HSE03 gives cubic PtCoZnGa (F-43m) (remark: not the ground state) an electronic DOS in a window of about ±0.2 eV centered on the Fermi energy of 0.278 states/eV per atom, a near-EF spin polarization of -10.31 % and a maximum local spin moment of 1.848 μ_B.
TM gives BaRh2Sn (R-3m) (-1.5% uniaxial strain along [0001]) an electronic DOS in a window of about ±0.2 eV centered on the Fermi energy of 0.715 states/eV per atom and a mean Fermi velocity ⟨vF⟩ of 4.266 10⁵ m/s.
TM gives tetragonal FeCo2NiN (P4/mmm) an electronic DOS in a window of about ±0.2 eV centered on the Fermi energy of 0.690 states/eV per atom, a near-EF spin polarization of -62.02 % and a maximum local spin moment of 2.591 μ_B.
r2SCAN+D3(BJ) gives VPtS2Se2 (P3m1) an electronic DOS in a window of about ±0.2 eV centered on the Fermi energy of 0.395 states/eV per atom, a near-EF spin polarization of 70.71 % and a maximum local spin moment of 1.385 μ_B.
LDA+SOC gives Heusler TiNi2Ga (Fm-3m) an electronic DOS in a window of about ±0.2 eV centered on the Fermi energy of 0.834 states/eV per atom and a mean Fermi velocity ⟨vF⟩ of 2.823 10⁵ m/s.
DFT (r2SCAN) gives orthorhombic MnPtNi4 (Cmmm) (uniaxial strain ∥ [100]: -1.5%) an electronic DOS in a window of about ±0.2 eV centered on the Fermi energy of 0.714 states/eV per atom, a near-EF spin polarization of -49.85 %, a maximum local spin moment of 3.781 μ_B, an E(ε) − E(0) of 1.355 meV per atom and a uniaxial tensile stress (negative in compression) of -2.406 GPa.
hybrid DFT (HSE06) gives Y2PSb (P4/mmm) an electronic DOS in a window of about ±0.2 eV centered on the Fermi energy of 0.062 states/eV per atom.
DFT-LDA predicts that orthorhombic Ru7Cu (Cmm2) has an electronic DOS in a window of about ±0.2 eV centered on the Fermi energy of 0.979 states/eV per atom.
DFT (PBEsol) gives rhombohedral Ti2SbS (R3m) an electronic DOS in a window of about ±0.2 eV centered on the Fermi energy of 0.659 states/eV per atom, a mean Fermi velocity ⟨vF⟩ of 3.824 10⁵ m/s, a polycrystalline shear modulus in the Voigt-Reuss-Hill approximation of 70.98 GPa, a Hill Young's modulus EH of 178.8 GPa, a c11 of 198.6 GPa and a c12 of 68.27 GPa.
GAM gives tetragonal TiMo2Ru (I4/mmm) (lattice fixed to that of TiTa2Ru) an electronic DOS in a window of about ±0.2 eV centered on the Fermi energy of 0.619 states/eV per atom.
BEEF-vdW predicts that rhombohedral PtCoO2 (R-3m) (under +4.5% shear between [1-100] and [11-20]) has an electronic DOS in a window of about ±0.2 eV centered on the Fermi energy of 0.224 states/eV per atom, a mean Fermi velocity ⟨vF⟩ of 4.770 10⁵ m/s, an E(ε) − E(0) of 5.902 meV per atom and a shear stress τ of 3.988 GPa.
r2SCAN+D3(BJ)-ATM gives orthorhombic Ga2NSb (Pmc2_1) (under an applied pressure of 2 GPa) an electronic DOS in a window of about ±0.2 eV centered on the Fermi energy of 0.168 states/eV per atom.
OFR2 predicts that Pt2CuAu (I4/mmm) has an electronic DOS in a window of about ±0.2 eV centered on the Fermi energy of 0.854 states/eV per atom and a mean Fermi velocity ⟨vF⟩ of 3.837 10⁵ m/s.
MS-B86bl predicts that Hf3SSe2Te3 (P3m1) (-4.5% biaxial strain in the (0001) plane, other dimensions held) has an electronic DOS in a window of about ±0.2 eV centered on the Fermi energy of 0.262 states/eV per atom.
WC gives cubic PtNiSi (F-43m) (lattice fixed to that of PtPdSi) (remark: doubtful) an electronic DOS in a window of about ±0.2 eV centered on the Fermi energy of 0.594 states/eV per atom, a mean Fermi velocity ⟨vF⟩ of 5.129 10⁵ m/s and a maximum local spin moment of 0.000 μ_B.
DFT-LDA gives monoclinic In2Al2N3Sb (Pm) an electronic DOS in a window of about ±0.2 eV centered on the Fermi energy of 0.157 states/eV per atom.